α-cristobalite SiO2(101) with 4.9 single silanols per nm², O atom (in C3H9O3Si; bonded to H and O; accepting an H bond from O, donating an H bond to O) of the adsorbed product of the step O-SiMe3* + O3 → O-SiMe2(CH2-OOOH)* (earlier: SiMe3(NMe2) binds at O-H and loses NMe2 as HNMe2), coverage 0.61 per nm²
functional: r2SCAN on r2SCAN+rVV10 geometries
remark: the product may have lower forms
atoms-in-molecules (AIM) charge on O in the ground state: -0.63 e